Computed values

* electron-induced cleavage of a free SiH(SH) molecule into neutral SiH, the SH⁺ fragment ion and 2 outgoing electrons: PBE0-D3(BJ)//ωB97X-D3(BJ) (remark: not checked against measurements) thermochemical threshold energy at 0 K 14.17 eV
* rhenium in P6_3/mmc, no. 194, Ru diffusion via vacancies, substitutional on the Re site, paired with V_Re: RPBE on r2SCAN geometries (remark: the same calculation in r2SCAN missed its lab check on differences between solutes) activation energy of diffusion with equilibrium vacancies 4.89 eV, activation energy of diffusion at a fixed vacancy concentration 1.76 eV
* one N atom replacing one O atom in amorphous In-Ga oxide (In:Ga atomic ratio 1:5), at an O site with original bond lengths of 1.82 and 1.85 Å (Ga–O) and 2.13 Å (In–O), EF at the CBM, relative to ½N2 and ½O2: HSE06 (relaxed in HSE06) (remark: a learned potential made the glass; not checked against measurements, and a related check on crystals missed; one site in one model) formation energy (charge +1) 6.26 eV, formation energy (charge 0) 4.68 eV, formation energy (charge -1) 3.58 eV
* aqueous-phase acidic hydrolysis of the silicon–nitrogen bond by H3O⁺ in silicon nitride modeled as the Si(OH)3-NH2 cluster, 3 additional explicit water molecules, 1 M etchant, associative mechanism: DLPNO-CCSD(T)/CBS//B3LYP-D4 plus ωB97M-V/SMD solvation (remark: this method missed its lab check; the change with temperature is unreliable; ωB97M-V's Si-N barriers are far below those from measured etch rates) log10 of the Eyring rate per bond in s⁻¹ (80 °C, 1 mol/L of etchant) 7.9, log10 of the Eyring rate per bond in s⁻¹ (160 °C, 1 mol/L of etchant) 7.2
* CH3C(CH2)(CH3)NH2 adsorbed on Mo/N-terminated β-Mo2N(001): RPBE//rev-vdW-DF2 (remark: the same calculation in rev-vdW-DF2 missed its lab check) formation energy (against CH4(g), NH3(g) and H2(g)) 3.25 eV
* a-InGaO (In:Ga = 1:1), In atom (bonded to 6 O at 2.11 to 2.29 Å), undefected host, quenched structure no. 4: r2SCAN with semicore states (remark: such values missed their lab check, which had only other elements; a learned potential made the glass; the sign means little, as η is near 1) quadrupole coupling C_Q of ¹¹⁵In 194 MHz
* 4H-SiC in P63mc, N on C's site next to a vacancy of Si, 4H polytype, charge 0, spin 3/2, on the hexagonal site of C and the quasi-cubic site of Si, about Cs symmetry, nucleus: C with 4 Si at 1.88 to 1.91 Å, 2.92 Å from the atom with the most spin, mean of 2 alike: r2SCAN on HSE06 geometries (remark: a state with opposed spins is lower; not HSE06's ground state) net spin on the atom (in its Voronoi cell) 0.046 electrons
* amorphous SiO2 surface with an OH density of 4.1 nm⁻², reaction Ru(PhEt)(Et-chd) → Ru(PhEt)* + Et-chd (with further changes of bonds; Ru(PhEt)(Et-chd) = (1-ethyl-1,4-cyclohexadiene)(ethylbenzene)ruthenium), A = 1.45 nm² per cell: optB88-vdW//r2SCAN+rVV10 (remark: r2SCAN+rVV10 missed its lab check on barriers; a higher saddle may lie on the way; a lower path may exist; one patch of a glass that a learned potential made; other bonds change too; the products lie above the transition state; the slab has a lower form) transition-state energy (relative to the separated reactants) -0.02 eV
* hydroxylated α-Al2O3(0001) slab bearing 15.3 bridging OH per square nanometer of surface, band of the bend of CH bonded to two C (mixed with the C-C stretch of CH bonded to two C; bend of CH bonded to two C and Hf; the 3rd highest in wavenumber of 7 such; one mode per cell) at the reacting site after the step O-H* + Hf(MeCp)2Me(OMe) → O-Hf(MeCp)2(OMe)* + CH4, in-plane cell area of 1.4 nm²: DFT (PBEsol) (remark: not checked against measurements; the product may have lower forms) infrared intensity (per cell, field normal to the surface) 2.0 km/mol
* underdense amorphous InGaZnO4 of density 4.75 g/cm³, O atom (bonded to 3 In and 1 Ga; 3.91 Å from the defect) at interstitial H (charge -1; as a hydroxyl; nearest metals Ga at 2.4 Å, Zn at 2.6 Å, In at 2.8 Å, Zn at 3.3 Å and Zn at 3.4 Å): LAK on r2SCAN geometries (remark: such values missed their lab check; a learned potential made the glass; metals trap two of the electrons, and in HSE06 such forms are almost never as stable as charge +1; includes a lasting rearrangement of the glass) quadrupole coupling C_Q of ¹⁷O -3.87 MHz
* gaseous Os2(C5HF6N2)2(CO)6 (C5HF6N2 has SMILES FC(F)(F)c1cc(C(F)(F)F)[n-]n1), from the crystal with space group P-421m, 2 formula units per primitive cell: rev-vdW-DF2 dipole moment 1.15 D, lowest harmonic wavenumber 17 cm-1, mean Os-C bond length 1.921 Å, mean Os-N bond length 2.137 Å, mean bridged Os-Os distance 2.785 Å
* clean C54-TiSi2(001), MoO2Cl2 adsorbed on a full inhibitor layer of 3-hexyne (bound by hexyne → C6H9* + H*; 2.6 per nm²), less one molecule per cell,, A = 1.57 nm² per cell: rev-vdW-DF2//r2SCAN+rVV10 (remark: not checked against measurements; its electronic state is in doubt; the slab has a lower form) molecular adsorption energy (negative if bound) -4.39 eV
* amorphous In-Ga-Zn oxide (In:Ga:Zn = 1:2:1), Zn atom (neighbours O at 1.87, 1.91 and 2.01 Å; nearest metal Ga at 3.11 Å; 2.41 Å from the defect) at an O vacancy (charge +1; the missing O was bonded to 1 In, 2 Ga and 1 Zn; nearest metals Ga at 1.8 Å, In at 2.4 Å, Ga at 2.4 Å, Zn at 2.4 Å and Ga at 3.5 Å): r2SCAN meta-GGA (remark: a learned potential made the glass; this form is never the stable one in HSE06) net s spin on the atom (in its PAW sphere) 0.003 electrons, net p spin on the atom (in its PAW sphere) 0.006 electrons, net d spin on the atom (in its PAW sphere) 0.006 electrons
* electron-induced loss of a singly charged oxygen cation from gas-phase PtO(OH)2 leaving neutral Pt(OH)2 and 2 free electrons: CCSD(T)//ωB97X-D3(BJ) (remark: not checked against measurements; a large triples correction; a ground state's spin is unsure) thermochemical threshold energy at 0 K 16.75 eV
* reaction Ru(CH3)Cp(CO)2* → Ru(CH2)Cp(CO)2* + H* on Ru(0001): rev-vdW-DF2 (remark: this method missed its lab check; it probably has a faster way to split) activation barrier from the adsorbed reactant 0.31 eV, energy of the transition state relative to the gas-phase reactant -2.52 eV
* cubic yttrium oxide in Ia-3, no. 206, point defect Vac_O, spin-polarized, total moment 0 μB at charge state +2 and 1 μB at charge state +1: r2SCAN meta-GGA (remark: such values missed their lab check) relaxation energy (charge +2, from the geometry of charge +1) 0.96 eV, Huang Rhys factor (charge +2, from the geometry of charge +1) 27, effective phonon energy (charge +2, along the +2/+1 configuration coordinate) 29 meV, relaxation energy (charge +1, from the geometry of charge +2) 0.99 eV, Huang Rhys factor (charge +1, from the geometry of charge +2) 26, effective phonon energy (charge +1, along the +2/+1 configuration coordinate) 31 meV
* In-Ga-Zn oxide (amorphous, 3:1:2 metal atomic ratio), O atom (bonded to 2 In and 1 Ga at 1.87 to 2.17 Å), undefected host, quenched structure no. 4: r2SCAN meta-GGA (remark: such values missed their lab check; a learned potential made the glass) quadrupole coupling C_Q of ¹⁷O 5.52 MHz, field-gradient asymmetry η 0.39
* TiN(111) terminated by a full O overlayer where the next N plane would sit, with one H per three O, acetic acid adsorbed, A = 0.93 nm² per cell: rev-vdW-DF2//r2SCAN+rVV10 (remark: not checked against measurements) molecular adsorption energy (negative if bound) -0.89 eV
* Ir2Lu5 in C2/c, no. 15, structure optimized with r2SCAN, axes chosen so that a > c > b: LAK product ρλ of resistivity and mean free path (constant mean free path, from the conductivity's mean over directions) 32.7 ×10⁻¹⁶ Ω m²
* gallium nitride, point defect Ag_Ga, spin state with total moment 1 μB for defect charge -1 and 0 μB for defect charge -2, metastable form of the defect at charge -1: DD-r2SCAN mass-weighted displacement ΔQ between the charge states (-1/-2) 1.13 amu^½ Å, largest displacement of an atom between the charge states (-1/-2) 0.10 Å
* clean Cu(111) surface, surface Cu atom (bonded to H and 9 Cu, and to Al of the adsorbate; 0.1 Å above the adsorbate-free surface's top heavy atom) beside intact adsorbed AlHMe2, adsorbed at a surface density of 1.14 × 10¹⁴ per cm²: r2SCAN ΔSCF on r2SCAN+rVV10 geometries (remark: its lab check passed, but had no case like this) core-level Cu 2p3/2 binding energy (from the Fermi level, calibrated to one measured line) 933.16 eV, core-level Cu 2p3/2 binding-energy shift (relative to the substrate's own line) 0.36 eV, initial-state part of the Cu 2p3/2 shift (relative to the substrate's own line) 0.57 eV, final-state (screening) part of the Cu 2p3/2 shift (relative to the substrate's own line) -0.21 eV
* the aqueous reaction H3PO4 + Y(OH)2(OYCl2(H2O))(H2O) → YCl2(OP(O)(OH)2)(H2O) + Y(OH)3(H2O), undissociated molecules at 1 mol/L in pure water, no explicit solvent: PBE0-D3(BJ)/SMD//B3LYP-D4 (remark: checked against only a few measurements) Gibbs energy of reaction at 25 °C -3.9 kJ/mol
* gallium arsenide in F-43m, no. 216, ordered alloy with Be substituting for 1 of 8 Ga atoms, electrically neutral F-43m cell of Ga7BeAs8, tensile test along [111], fully relaxed apart from the imposed strain: r2SCAN meta-GGA true tensile stress (at 1% tensile strain) 1.24 GPa, true tensile stress (at 2.5% tensile strain) 3.01 GPa, true tensile stress (at 5% tensile strain) 5.90 GPa, true tensile stress (at 7.5% tensile strain) 8.51 GPa, true tensile stress (at 10% tensile strain) 10.8 GPa, true tensile stress (at 12.5% tensile strain) 12.5 GPa
* amorphous hydrogenated silicon nitride (SiN:H) with 20 atomic percent hydrogen (simulation cell Si44N62H26), reaction Si-N + HF → Si-F + H-N of one molecule with one Si-N bond, single typical site: bond length 1.8 Å, Si under attack with 4 N neighbors, departing N with 3 Si neighbors and angles to the bond of 113° and 140°: transition-state theory on r2SCAN+rVV10 (remark: not checked against measurements; the glass is a bond-switching model; the attacked bond doesn't fully break; a higher saddle may lie on the way; no tunnelling or back reaction) log10 of the prefactor in s⁻¹ (including the zero-point term, 900 °C) 12.4
* F in place of one Ru atom 0.2 Å below the Ru/Si-terminated CsCl-type RuSi(110) surface, F relaxes off the site: RPBE on rescaled rev-vdW-DF2 geometries (remark: the same calculation in rev-vdW-DF2 missed its lab check on pure metals) substitution energy (F taken from gaseous HF minus ½ H2, Ru returned to solid Ru) 0.84 eV, segregation energy (from the like site 4.2 Å deep, negative if this site is favored) -3.59 eV
* single K atom on free-standing ML 1T-PtS2 with a top-bottom S vacancy pair at the shortest possible separation: r2SCAN+rVV10 (remark: this method missed its lab check; the empty opening is metastable) binding energy (at its deepest site, against the free atom, positive if bound) 3.40 eV, energy relative to the free atom (at the transition state for passing through) 0.34 eV, energy relative to bulk K (at its deepest site) -2.47 eV, energy relative to bulk K (at the transition state for passing through) 1.26 eV, energy relative to an adatom on the pristine sheet (at its deepest site) -1.15 eV, energy relative to an adatom on the pristine sheet (at the transition state for passing through) 2.59 eV
* dissociation of adsorbed CNH into adsorbed CN and H on the Al/Rh-terminated RhAl(110) surface: r2SCAN+rVV10//rev-vdW-DF2 (remark: the same calculation in rev-vdW-DF2 missed its lab check) activation barrier from the adsorbed reactant 0.97 eV
* gas-phase reaction TiCpMe3 → TiCpMe2 + Me: ωB97M(2)//PBE0-D3(BJ) bond dissociation enthalpy at 298 K 241.1 kJ/mol
* MoF2 on I-precovered Mo(110) (6.2 I/nm²), in-plane cell area 1.12 nm²: rev-vdW-DF2 (remark: this method missed its lab check on clean surfaces) formation energy (against Mo(s), HF(g) and H2(g)) -0.63 eV, change in adsorption energy from the clean surface (positive if weaker) 1.30 eV
* gas-phase ligand exchange CoCp2 + AlH3 → CoHCp + AlH2Cp: collision-limit rate theory on PBE0-D3(BJ)//ωB97X-D3(BJ) (remark: not checked against measurements; no saddle was found, and the real rate may be far lower; needs a change of spin, so may be far slower) log10 of an upper bound on the rate constant in cm³ molecule⁻¹ s⁻¹ (100 °C, quartet path, high-pressure limit) -15.3, log10 of an upper bound on the rate constant in cm³ molecule⁻¹ s⁻¹ (200 °C, quartet path, high-pressure limit) -13.3, log10 of an upper bound on the rate constant in cm³ molecule⁻¹ s⁻¹ (300 °C, quartet path, high-pressure limit) -12.0, log10 of an upper bound on the rate constant in cm³ molecule⁻¹ s⁻¹ (400 °C, quartet path, high-pressure limit) -11.1
* Ti substituting for Al at the Σ5 (210)[001] symmetric tilt grain boundary in L12 Al3Sc, 0.89 solute atoms per nm²: PBEsol + Landauer transport (remark: the same calculation in r2SCAN missed its lab check on pure metals' clean boundaries; what a magnetic solute adds depends strongly on the functional; the functionals differ on the solute's moment; may not be converged; its magnetic state is unsure) specific resistance added to the clean boundary's 0.48 fΩ m², specific resistance 1.96 fΩ m², mean electron reflection probability 53.2 %, Landauer conductance per area 0.2708 ×10¹⁵ S/m²
* gaseous Ru(dmbd)(CO)3, 10 Pa in 100 Pa of N2, dmbd: 2,3-dimethylbutadiene: unimolecular rate theory on r2SCAN-D4//PBE0-D3(BJ) (remark: the same calculation in ωB97M-V missed its lab check on main-group rates) log10 of an upper bound on the total one-step unimolecular decomposition rate in s⁻¹ (100 °C) -7.4, log10 of an upper bound on the total one-step unimolecular decomposition rate in s⁻¹ (200 °C) -1.9, log10 of an upper bound on the total one-step unimolecular decomposition rate in s⁻¹ (300 °C) 1.7, log10 of an upper bound on the total one-step unimolecular decomposition rate in s⁻¹ (400 °C) 4.2, temperature at which an upper bound on the total one-step unimolecular decomposition rate reaches 0.01 s⁻¹ 200 °C